formula	space group	functional	result
monoclinic C4Hf5O	No. 12	r²SCAN	unscreened Drude ħω_p 5.13 eV; minimum unscreened ħω_p over polarizations 4.42 eV; energy of the lowest-lying plasmon 21.05 eV; solar-weighted absorptance of an optically thick sample 51 %; visible transmittance T_vis at a film thickness of 10 nm 51 %; spectral width of the hyperbolic regime 0.10 eV
tetragonal AgNa2NbSe4	No. 121	r²SCAN	formation energy relative to the convex hull 38 meV/atom; cohesive energy (E_coh) 3.60 eV per atom; theoretical density 4.78 g cm⁻³
Rb4LiI5	R-3m	r2SCAN+rVV10	ΔEf -1.61 eV per atom
monoclinic Bi3ScSr3	No. 12	r2SCAN+rVV10	electric field gradient Vzz at Sc 2.46 ×10²¹ V/m²; ηQ(Sc) 0.11; absolute value of the nuclear quadrupole coupling constant of scandium 13.1 MHz; highest Sc NQR frequency 2.80 MHz